DFT results

r²SCAN+rVV10 predicts that SnMo$_{2}$O$_{7}$ (space group C2/c, No. 15) has a density of 6.02 g/cm³, an energy above competing phases of 33 meV/atom, a cohesive energy of 5.59 eV/atom and a states at Fermi level of 0.31 per eV per atom.
r²SCAN+U predicts that NbV$_{7}$O$_{8}$ (space group C2/m, No. 12) has a density of 5.89 g/cm³ and an energy above competing phases of 147 meV/atom.
r2SCAN gives Cs$_{5}$Li$_{3}$Al$_{6}$TiF$_{30}$ (space group Cm, No. 8) a density of 3.43 g/cm³ and a cohesive energy of 4.97 eV/atom.
As measured, Tm2S3 (Ho2S3 type, P21/m) has a density of 6.27 g/cm³. r2SCAN gives thulium sesquisulfide (space group P$\bar{6}$2m, No. 189) a density of 4.96 g/cm³ and an energy above competing phases of 168 meV/atom.
PBEsol predicts that CrAl15C12 (space group R3m) has a density of 3.11 g/cm³, an energy above competing phases of 87 meV/atom and a states at Fermi level of 0.12 per eV per atom.
r²SCAN+rVV10 predicts that Sc$_{2}$Si$_{5}$Sb$_{3}$ (space group C2/m, No. 12) has a density of 4.18 g/cm³, an energy above competing phases of 69 meV/atom, a cohesive energy of 4.47 eV/atom and a states at Fermi level of 0.12 per eV per atom.
r2SCAN predicts that HfTiMn$_{3}$Al (space group R3m, No. 160) has a density of 7.47 g/cm³, an energy above competing phases of 49 meV/atom, a cohesive energy of 4.29 eV/atom and a states at Fermi level of 0.88 per eV per atom.
r2SCAN gives MnZrGeN$_{3}$ (space group P4/nmm, No. 129) a density of 6.07 g/cm³, an energy above competing phases of 388 meV/atom, a cohesive energy of 5.09 eV/atom and a states at Fermi level of 0.13 per eV per atom.
r2SCAN gives CaGe$_{2}$Bi$_{2}$ (space group P$\bar{3}$, No. 147) a density of 6.74 g/cm³, an energy above competing phases of 74 meV/atom, a cohesive energy of 3.18 eV/atom and a states at Fermi level of 0.09 per eV per atom.
r²SCAN+U predicts that Fe2MoO6 (space group P21/c) has a density of 4.44 g/cm³ and an energy above competing phases of 72 meV/atom.
r²SCAN+rVV10 gives NbCuSiSb (space group Cmcm, No. 63) a density of 7.28 g/cm³, an energy above competing phases of 417 meV/atom, a cohesive energy of 4.62 eV/atom and a states at Fermi level of 0.45 per eV per atom.
r2SCAN gives AuGe$_{2}$BO$_{6}$ (space group P1, No. 1) (spin-unpolarized) a density of 4.93 g/cm³ and a cohesive energy of 5.08 eV/atom.
r²SCAN+U predicts that Cu$_{2}$SeO$_{6}$ (space group P$\bar{1}$, No. 2) has a density of 4.32 g/cm³ and an energy above competing phases of 8 meV/atom.
r²SCAN+rVV10 predicts that CrRuTe3 (space group Pmn21) has a density of 7.71 g/cm³, an energy above competing phases of 61 meV/atom, a cohesive energy of 3.95 eV/atom and a states at Fermi level of 0.19 per eV per atom.
r2SCAN predicts that YScSe$_{3}$ (space group Pnma, No. 62) has a density of 5.07 g/cm³, an energy above competing phases of 23 meV/atom and a cohesive energy of 5.21 eV/atom.
r2SCAN predicts that Mn$_{6}$GaSiC$_{2}$ (space group Fm$\bar{3}$m, No. 225) has a density of 6.15 g/cm³, an energy above competing phases of 76 meV/atom, a cohesive energy of 4.33 eV/atom and a states at Fermi level of 0.29 per eV per atom.
r²SCAN+rVV10 predicts that Cu$_{4}$(SO$_{4}$)Se (space group P2$_{1}$3, No. 198) has a density of 5.05 g/cm³, an energy above competing phases of 190 meV/atom and a cohesive energy of 3.98 eV/atom.
r2SCAN predicts that FeCo$_{2}$Pd$_{2}$Pt (space group Amm2, No. 38) has a density of 11.97 g/cm³, an energy above competing phases of 64 meV/atom, a cohesive energy of 4.77 eV/atom and a states at Fermi level of 0.56 per eV per atom.
r2SCAN predicts that Y$_{2}$Si$_{5}$ (space group C2/m, No. 12) has a density of 3.60 g/cm³, an energy above competing phases of 188 meV/atom, a cohesive energy of 4.88 eV/atom and a states at Fermi level of 0.33 per eV per atom.
r2SCAN predicts that SrGa2GeN4 (space group Pc) has a density of 5.65 g/cm³, an energy above competing phases of 68 meV/atom and a cohesive energy of 4.44 eV/atom.
r2SCAN predicts that Sc$_{2}$SiBr$_{2}$ (space group P$\bar{3}$m1, No. 164) has a density of 3.63 g/cm³, a cohesive energy of 4.51 eV/atom and a states at Fermi level of 0.146 per eV per atom.
r2SCAN gives triclinic CuMgOF2 (space group P1) a density of 4.45 g/cm³, an energy above competing phases of 47 meV/atom and a cohesive energy of 4.60 eV/atom.
r2SCAN predicts that K3CuSb2 (space group P21) has a density of 3.21 g/cm³, an energy above competing phases of 69 meV/atom and a cohesive energy of 2.33 eV/atom.
r²SCAN+U+rVV10 predicts that TiCF7 (space group P21/c) has a density of 2.94 g/cm³ and an energy above competing phases of 33 meV/atom.
Measurements on Sc2O3 (Ia-3) find a density of 3.8 g/cm³ and a cohesive energy of 7.07 eV per atom (heats of formation). r2SCAN predicts that scandium(III) oxide (space group I4/m, No. 87) (spin-unpolarized) has a density of 2.82 g/cm³ and a cohesive energy of 6.94 eV/atom.
r²SCAN+rVV10 predicts that Fe2PdSb6 (space group Pnnm) has a density of 8.29 g/cm³, an energy above competing phases of 44 meV/atom, a cohesive energy of 3.54 eV/atom and a states at Fermi level of 0.23 per eV per atom.
r²SCAN+U predicts that YCrNbO6 (space group P21/c) has a density of 5.33 g/cm³ and an energy above competing phases of 68 meV/atom.
r²SCAN+U predicts that Cu$_{2}$Ge$_{3}$O$_{8}$ (space group C2/m, No. 12) has a density of 5.87 g/cm³ and an energy above competing phases of 61 meV/atom.
r2SCAN predicts that ScCr2Co (space group R-3m) (no spin) has a density of 6.36 g/cm³, a cohesive energy of 3.64 eV/atom and a states at Fermi level of 0.962 per eV per atom.
r2SCAN predicts that ErMo3 (space group P21/c) has a density of 9.92 g/cm³, an energy above competing phases of 48 meV/atom and a states at Fermi level of 0.73 per eV per atom.
vdW-DF-cx predicts that NiMo$_{3}$Te$_{3}$ (space group C2/m, No. 12) has a density of 8.12 g/cm³, an energy above competing phases of 121 meV/atom and a states at Fermi level of 0.34 per eV per atom.
r2SCAN predicts that Cr$_{3}$Ni$_{3}$Pd (space group Pbcm, No. 57) has a density of 8.51 g/cm³, an energy above competing phases of 79 meV/atom, a cohesive energy of 4.04 eV/atom and a states at Fermi level of 0.74 per eV per atom.